Simulation summary

Boltzmann equation in r2SCAN+U predicts that hexagonal delafossite CuScO2 (temperature: 300) has a mean width of the phonons, as a share of their frequency, at 300 K by the Boltzmann equation in r2SCAN+U of 1.33 % and a share of the lattice thermal conductivity that is tunnelling between modes at 300 K by the Boltzmann equation in r2SCAN+U of 0.84 %. phonons alone in r2SCAN, at 300 K gives Ni3Si2 [P2_1/m, #11] (spin-orbit: if heavy) a phonon-limited resistivity at 300 K of 15.96 μΩ cm and a mean free path of electrons at 300 K in r2SCAN, with any correction for spin-orbit coupling of 7.7 nm. As measured, Ni3Si2 (Cmc21) has a resistivity of 79 μΩ cm (298 K). r²SCAN gives the TlBaLaSc2Se2S4(130) surface [Cc, #9] a surface energy of 0.5 J/m2. HSE06 gives LiCuAs2 [Pna2_1, #33] a formation energy of -0.3 eV/atom. HSE06 gives TlInO2 [R-3m] a calculated band gap of 1.4 eV. r²SCAN gives Ba3Lu4O9 [R3, #146] a bulk modulus of 120 GPa. r²SCAN gives CoMn3N4 [C2/m, #12] a calculated band gap of 0.0 eV. r2SCAN+rVV10 gives PbAs2Te4 [C2/m] a volume of 32 Å³/atom. r2SCAN+rVV10 predicts that C22H3 [P-1, #2] has a volume of 8 Å³/atom. r²SCAN predicts that CuAuTe [Pnma, #62] has a formation energy of 0.0 eV/atom. fully quasi-harmonic phonons in HSE06 (with r2SCAN's k-mesh correction) gives BaY4Ge3Si2O17 [P-1] a mean linear thermal expansion at 300 K in the full quasi-harmonic approximation by HSE06 of 3.8 10⁻⁶/K. r²SCAN gives the (10-14) surface of RbScS2 [R-3m] an ionization energy of 4.6 eV. vdW-DF3-opt2 predicts that MoB2 [R-3m] has a density of 6.84 g/cm³, an energy above competing phases of 100 meV/atom and a states at Fermi level of 0.14 per eV per atom. In the lab, MoB2 (phase not stated) shows a density of 7.8 g/cm³. r2SCAN+rVV10 gives La3RuON4 [I4/mcm] a volume of 15 Å³/atom. isotropic Eliashberg theory in r2SCAN predicts that V3BN [Cmcm] (spin-orbit: if heavy) has a superconducting temperature by isotropic Eliashberg theory in r2SCAN, with any correction for spin-orbit coupling of 0.7 K. vdW-DF3-opt2 gives Ta2In2CS2 [R-3m] a density of 8.51 g/cm³, an energy above competing phases of 26 meV/atom and a states at Fermi level of 0.36 per eV per atom. r2SCAN+rVV10 gives BeGeN2 [Pna2_1, #33] a volume of 9 Å³/atom. HSE06 predicts that AgScV2Te4 [P2/m, #10] has a calculated least direct gap of 1.05 eV. a model fitted to full electron-phonon transport (PBEsol, on bands fitted to HSE06's, with spin-orbit coupling) gives SiTe2 [I-42d, #122] (carriers: electrons) a best power factor with electrons, as a mean over directions, by a model fitted to full matrix elements of 6.2 μW/(cm K²). r2SCAN+rVV10 gives Ca3SnTe4 [R-3m, #166] a formation energy of -1.5 eV/atom. DD-RSH-CAM predicts that neighborite (NaMgF3) has a calculated band gap of 14.3 eV. r2SCAN+rVV10 gives the (10-11) surface of Rb2Na2Sn2Sb2BrCl [P-3m1] (remark: may be polar) a surface energy of 0.5 J/m2. r²SCAN predicts that full-Heusler Cu2MnIn has a bulk modulus of 111 GPa. r²SCAN predicts that Ca2Mg6SnP6 [R-3, #148] has a density of 2.71 g/cm³, an energy above competing phases of 51 meV/atom and a cohesive energy of 3.44 eV/atom. r²SCAN predicts that ZrMoGeC [P-6m2] has a logarithmic mean energy of the phonons that couple in r2SCAN of 19.7 meV, a London penetration depth without defects in r2SCAN of 64 nm, a coherence length without defects in r2SCAN of 172 nm, a spread of the superconducting gap over the Fermi surface in r2SCAN of 67 % and a product of λ and the phonons' mean square energy in r2SCAN of 518 meV². a learned potential, on a structure that the potential relaxed and DFT didn't gives Li5ErO4 [P2/m] a volume by a learned potential, on a structure that it relaxed and DFT didn't of 9.55 Å³ per atom, a formation energy by a learned potential, on a structure that it relaxed and DFT didn't of -2.524 eV per atom and an energy above rivals by a learned potential, on a structure that it relaxed and DFT didn't of 36 meV per atom. r²SCAN predicts that B22P3S4 [P-3m1, #164] has a shear modulus of 52 GPa and a Young's modulus of 125 GPa. r2SCAN+rVV10 gives NaHTe [P21/m] a density of 3.59 g/cm³, an energy above competing phases of 89 meV/atom and a cohesive energy of 2.47 eV/atom. r²SCAN gives Al8Si15As9 [P-4m2] a formation energy of -0.3 eV/atom. r2SCAN+rVV10, from the optical spectrum predicts that LiNiGa2 [Fm-3m, #225] has a plasma energy of the free electrons of 7.29 eV. HSE06 with spin-orbit coupling predicts that CsPbF3 [Amm2, #38] has a share of Rashba's pattern in the valence edge's spins in HSE06 of 100 %. r²SCAN predicts that CaNbO2N [Pmc2_1, #26] has a net magnetic moment of 0.0 μB/atom.